Calculated properties

With DFT (r2SCAN), we obtain for Fe25Si9 (P-3) a Fermi-level density of states of 0.58 per eV per atom.
Calculations on LaAg5Se4 (Immm) with DFT (r2SCAN) yield a Fermi-level density of states of 0.003 per eV per atom.
Calculations on FeZrB4 (Cmmm) with DFT (r2SCAN) yield a Fermi-level density of states of 0.20 per eV per atom.
With DFT (r2SCAN), we obtain for Al2ZnZr2 (C2/m) a Fermi-level density of states of 0.61 per eV per atom.
With DFT (r2SCAN), we obtain for MoCrFe (Imma) a Fermi-level density of states of 1.03 per eV per atom.
Calculations on Na3PdH4 (Pmn21) with DFT (r2SCAN) yield a Fermi-level density of states of 0.12 per eV per atom.
With DFT (r2SCAN), we obtain for Rh5NiY6 (Cmmm) a Fermi-level density of states of 0.50 per eV per atom.
With DFT (r2SCAN), we obtain for Rh2GaB2 (I4/mmm) a Fermi-level density of states of 0.31 per eV per atom.
Calculations on Fe7CoCa2Sr6O24 (Cmm2) with r²SCAN+U yield a Fermi-level density of states of 0.10 per eV per atom.
With DFT (r2SCAN), we obtain for Ni6NbTe2 (I4mm) a Fermi-level density of states of 0.56 per eV per atom.
Calculations on SrRh3Sb2 (C2/m) with DFT (r2SCAN) yield a Fermi-level density of states of 0.50 per eV per atom.
Calculations on MnW4Ta5 (P4/mmm) with DFT (r2SCAN) yield a Fermi-level density of states of 0.57 per eV per atom.
Calculations on Cu6Hf2Mg (P6/mmm) with DFT (r2SCAN) yield a Fermi-level density of states of 0.57 per eV per atom.
Calculations on Bi2Sr (P21/m) with r²SCAN+rVV10 yield a Fermi-level density of states of 0.23 per eV per atom.
Calculations on ZrHfSbAs (P-3m1) with DFT (r2SCAN) yield a Fermi-level density of states of 0.26 per eV per atom.
Calculations on FeHfB3 (Cmcm) with DFT (r2SCAN) yield a Fermi-level density of states of 0.21 per eV per atom.